Calculated properties

PdRh3 (Pm-3m, no. 221) was studied in LDA (remark: doubtful: it includes the strain energy of another functional's geometry), where its energy of mixing from Pd and Rh in the Fm-3m structure equals 88.63 meV/atom.